* ZrMoS4 (P-6m2), -0.75% uniaxial strain along [11-20]: PBE+D3(BJ) E_strain 0.421 meV atom⁻¹, uniaxial stress (+ tensile, − compressive) -0.952 GPa
* Co₃NiSi₄ (R3, #146), ε = -4.5% along [1-100], all other strain components zero: PBEsol mean nearest-neighbour (NN) spacing 2.260 Å, distance from silicon to the closest atom in its first coordination shell 2.225 Å, longest Si bond length in the first coordination shell 2.753 Å
* Ba2ZrTiO6 (Fm-3m): PBE energy difference ΔE with respect to the P4/mmm phase -9.67 meV atom⁻¹
* lanthanum lutetium oxide (P3m1, #156), same cell size and shape as LaScO₃: PBE (remark: doubtful) mh* (harmonic average over directions) 1.149 m0
* ordered PbS₀.₅Se₀.₅ (P4/mmm, #123), under an applied pressure of 2 GPa: PBEsol cell volume per atom 26 Å3/atom
* O₂Pb₃S₂Ti₃ (C2, #5): LDA (remark: doubtful: it includes the strain energy of another functional's geometry) formation enthalpy -1.1 eV atom⁻¹
* F₁₀MgMn₂ (C2, #5): PBE+U cell volume per atom 13 Å3/atom
* kyanite (Al₂O₅Si) (P-1, #2): AM05 calculated Eg 5.7 eV; vs measured: band gap = 9.4 eV (kyanite, 300 K, normal-incidence specular reflectance)